Calculated properties

Within r2SCAN+rVV10//rev-vdW-DF2, MoF6 adsorbed on Si-terminated tetragonal MoSi2(112) precovered with 7.3 F per nm² (1.24 nm² cell) (remark: the same calculation in rev-vdW-DF2 missed its lab check on clean surfaces; the surface itself rearranges; the layer rearranges into a higher form than its reference, and a lower one may exist; may include a further rebuilding of the surface) is found to have an adsorption energy (negative values indicate binding) of -1.38 eV.
Within optB88-vdW//rev-vdW-DF2, Ni(iPr-amd)2 adsorbed on Al/Ni-terminated NiAl(110) precovered with 2.4 CH3 per nm² (1.64 nm² cell, iPr-amd: N,N'-diisopropylacetamidinate) (remark: the same calculation in rev-vdW-DF2 missed its lab check on clean surfaces) is found to have an adsorption energy (negative values indicate binding) of -2.72 eV.
Si(OEt)4 adsorbed on hydroxylated rutile SnO2(110), with 4.7 terminal OH and 4.7 bridging OH per nm² (associative (non-dissociative) adsorption at 0.78 nm⁻²) was studied in rev-vdW-DF2//r2SCAN+rVV10 (remark: not checked against measurements; depends on the slab's thickness), where its E$_{ads}$ (negative for stable adsorption) equals -0.82 eV.
Within optB88-vdW//rev-vdW-DF2, cyclo[CH$_{2}$CH$_{2}$CH$_{2}$CH$_{2}$CH$_{2}$]* on Al/Ru-terminated RuAl(110) (remark: the same calculation in rev-vdW-DF2 missed its lab check) is found to have an adsorption energy (negative values indicate binding) of -0.79 eV and a formation energy w.r.t. CH$_{4}$(g) + H$_{2}$(g) of 2.69 eV.
CH4 adsorbed on Ru/Si-terminated CsCl-type RuSi(110) precovered with 8.2 CH3 per nm² (in-plane cell area 0.97 nm²) was studied in RPBE//rev-vdW-DF2 (remark: the same calculation in rev-vdW-DF2 missed its lab check on clean surfaces; the surface itself rearranges), where its adsorption energy (negative values indicate binding) equals 0.06 eV and its coverage-induced change in adsorption energy from the clean surface (positive if weaker) equals -0.02 eV.
Si2H6 adsorbed on Si-terminated TaSi2(10-12) precovered with 7.9 Br per nm² (1.53 nm² cell) was studied in r2SCAN+rVV10//rev-vdW-DF2 (remark: the same calculation in rev-vdW-DF2 missed its lab check on clean surfaces; the surface itself rearranges; it may split as it lands; the layer has a lower arrangement that the search missed; may include a further rebuilding of the surface), where its adsorption energy (negative values indicate binding) equals -0.30 eV.
Within r2SCAN+rVV10, AlMe2(OiPr) adsorbed on bare In0.5Ga0.5As(110) (coverage 0.51 per nm², intact) (remark: this method missed its lab check; the alloy is an ordered stand-in; counts from the monomer, though the vapour can be largely dimers) is found to have an E$_{ads}$ (negative for stable adsorption) of -1.86 eV.
Mo(CH$_{2}$CHCHCH$_{2}$)$_{3}$ on NH-precovered Mo(110) (9.1 NH/nm²) (in-plane cell area 1.75 nm²) was studied in r2SCAN+rVV10//rev-vdW-DF2 (remark: the same calculation in rev-vdW-DF2 missed its lab check on clean surfaces; an adsorbed state may be short-lived; the layer has a lower arrangement that the search missed), where its adsorption energy (negative values indicate binding) equals -1.78 eV.
Within RPBE//rev-vdW-DF2, HI adsorbed on the (111) face of rhodium after preadsorption of 1.9 C5H4CH3 groups per nm² (in-plane cell area 1.57 nm²) (remark: the same calculation in rev-vdW-DF2 missed its lab check on clean surfaces; a bond is so stretched that an adsorbate may be little more than its pieces; includes a transfer of charge that depends on the cell, and is probably overstated) is found to have an adsorption energy (negative values indicate binding) of 0.01 eV.
Within RPBE//rev-vdW-DF2, CH3 adsorbed on Al-terminated γ-TiAl(110) precovered with 4.4 N(CH3)2 per nm² (in-plane cell area 1.37 nm²) (remark: the same calculation in rev-vdW-DF2 missed its lab check on clean surfaces) is found to have an adsorption energy (negative values indicate binding) of -0.98 eV and a coverage-induced change in adsorption energy from the clean surface (positive if weaker) of 0.59 eV.
Within HSE06-D3//r2SCAN+rVV10, Hf(NEtMe)4 adsorbed on fluorinated β-Ga2O3(010), with 2.9 terminal F and 8.7 bridging F per nm² (associative (non-dissociative) adsorption at 0.49 nm⁻²) (remark: not checked against measurements; the surface is metastable, as it has a lower form; a bond of the surface opens) is found to have an E$_{ads}$ (negative for stable adsorption) of -3.65 eV.
Ru(chd)(CO)3 adsorbed on Ru(10-15) precovered with 5.9 O per nm² (1.69 nm² cell, chd: 1,3-cyclohexadiene) was studied in optB88-vdW//rev-vdW-DF2 (remark: the same calculation in rev-vdW-DF2 missed its lab check on clean surfaces; a ligand is bound by another atom than usual; the layer rearranges into a higher form than its reference, and a lower one may exist; an adsorbed state may be short-lived; the search may have missed a lower arrangement of the layer), where its adsorption energy (negative values indicate binding) equals -2.58 eV.